Crystal	Case	Method	Remark	Result
amorphous multicomponent oxide with In, Ga and Zn cations in a mole ratio of 2:1:1	O atom (neighbours Ga at 1.95 Å (which has 5 O), Zn at 2.01 Å (4 O), In at 2.14 Å (6 O), Zn at 2.17 Å (6 O)), undefected host, quenched structure no. 8, broadening width 1 eV, energies corrected to reproduce the experimental peak in ZnO	LAK with a full core hole on r2SCAN geometries	not checked against measurements; a learned potential made the glass	oxygen K-edge photoabsorption cross section at peak 1 of 3 1.20 Mb; oxygen K-edge photoabsorption cross section at peak 2 of 3 0.69 Mb; maximum cross-section of the 3rd of 3 peaks in the O K-edge absorption spectrum 0.29 Mb
amorphous Ga-Zn mixed oxide with a molar Ga-to-Zn ratio of 1:1	O atom (neighbours Ga at 1.83 Å (which has 4 O), Zn at 1.89 Å (4 O), Ga at 1.90 Å (5 O)), undefected host, quenched structure no. 4, broadening width 1 eV, energies corrected to reproduce the experimental peak in ZnO	r2SCAN with half a core hole	not checked against measurements; a learned potential made the glass	oxygen K-edge photoabsorption cross section at peak 1 of 5 0.85 Mb; oxygen K-edge photoabsorption cross section at peak 2 of 5 0.83 Mb; maximum cross-section of the 3rd of 5 peaks in the O K-edge absorption spectrum 1.19 Mb; peak absorption cross section σ$_{peak}$ at the oxygen K edge (4th peak out of 5) 0.88 Mb; peak absorption cross section σ$_{peak}$ at the oxygen K edge (5th peak out of 5) 0.58 Mb